[r2SCAN] Li2Ca3BiO6 in C2/m: ⟨q_Bader⟩(Li) = 0.91 e, ⟨q_Bader⟩(Ca) = 1.53 e, ⟨q_Bader⟩(Bi) = 2.04 e, ⟨q_Bader⟩(O) = -1.41 e
[r2SCAN] Sc8BiSb5 in I-4, No. 82: DOS(EF) = 0.33 per eV per atom